[DFT (r2SCAN)] Cu1 Hf1 Pd2 (space group I4/mmm, #139), (100) surface plane, slab thickness = 9.8 Å: E_vac − E_F = 4.2 eV